First-principles data

r2SCAN+rVV10 run on bare Pt(111) slab, surface Pt atom (bonded to 9 Pt, and to C of the adsorbate; 0.2 Å above the adsorbate-free surface's top heavy atom) beside the adsorbed product of the step AlMe2* → AlMe* + Me* (earlier: AlMe3 monomer dissociates at its bond to Me), surface coverage 0.94 nm⁻² (remark: one Me had left the Al atom beforehand, which the equation doesn't show; the program warned about the relaxation's electronic state; the product may have lower forms) finished: smallest bond length d(Pt–Pt) = 2.77 Å, maximum Pt–Pt bond length = 2.94 Å, length of the Pt-C bond to the adsorbed species = 2.05 Å